- wurtzite-stannite MgCu2SiSe4, Au_Cu, 1 in 8: HSE06 substitution energy 0.9 eV
- ordered In0.4Ga0.6As0.6Sb0.4 (space group Cm), Ge_As (site 1 of 3), 1 in 9: HSE06 (remark: doubtful) substitution energy 1.3 eV
- La2Ir3CuAl4 (space group C222), Zn substituting for Al (site 2 of 3), 1 in 12: PBEsol substitution energy 0.9 eV
- ordered BeHg0.5Zn1.5Te3 (space group Cm), Bi_Te (site 6 of 6), 1 in 18: HSE06 substitution energy 2.3 eV